Task: estimate the r2SCAN ΔSCF on r2SCAN+rVV10 geometries result for a surface Ta atom (bonded to 5 N, and to 2 C of the adsorbate; 0.6 Å below the adsorbate-free surface's top heavy atom) beside intact adsorbed thiophene on bare, distorted (100) surface of cubic TaN (areal coverage of 0.65 per square nanometer) (remark: its lab check passed, but had no case like this; the thin slab distorts; the surface is metastable, as it has a lower form; the slab is probably too thin, so it may be 0.4 eV off; its calibration, in a metal, may not carry over).
Answer: Ta 4f7/2 BE (vs. EF, one-point calibration to experiment) 23.93 eV

Task: estimate the PBEsol ΔSCF on r2SCAN+rVV10 geometries result for a Ta atom (bonded to H and 5 Cl) of intact adsorbed TaCl5 on (111) surface of TiN with a full oxygen overlayer where the next nitrogen layer would lie and hydrogen on every third oxygen atom (areal coverage of 1.08 per square nanometer) (remark: its lab check passed, but had no case like this; an idealized termination; its calibration, in a metal, may not carry over; a bond of the surface opens; less sure for a transition metal in a compound).
Answer: Ta 4f7/2 BE (vs. EF, one-point calibration to experiment) 24.91 eV

Task: estimate the PBEsol ΔSCF on r2SCAN+rVV10 geometries result for a surface Ta atom (bonded to H and 10 Ta, and to Si of the adsorbate; 0.1 Å above the adsorbate-free surface's top heavy atom) beside the adsorbed product of the step SiH4 → SiH3* + H* on clean Ta(110) surface (areal coverage of 0.81 per square nanometer) (remark: its lab check passed, but had no case like this; the product may have lower forms).
Answer: Ta 4f7/2 BE (vs. EF, one-point calibration to experiment) 21.85 eV and Ta 4f7/2 binding energy shift relative to the substrate peak 0.28 eV